We ran DD-RSH-CAM on Li-site Al (AlLi) in trigonal lithium metaniobate (remark: further charges may be stable) and found that its ε(+2/+1) − Ev is 4.96 eV and its Ec − ε(+2/+1) is 1.25 eV. We ran r²SCAN+rVV10 with HSE06 band edges on a Bi monovacancy (VBi) in Ba₂MgBi₂ (space group Cmc2₁) (Wyckoff position 4a (0, 0.44, 0.79)) and found that its zero-phonon line energy E_ZPL for capture of an electron by the defect with charge +2 is 0.54 eV, its dFC (electron capture, initial charge state +2) is 0.20 eV, its ⟨ħω⟩ (e⁻ capture, initial q = +2) is 15 meV, its lower bound to the Huang-Rhys S factor for electron capture at a centre in charge state +2 is 13.8, its classical electron capture barrier for charge state +2 is 0.14 eV and its luminescence band maximum for radiative capture of an electron by the defect with charge +2 is 0.33 eV.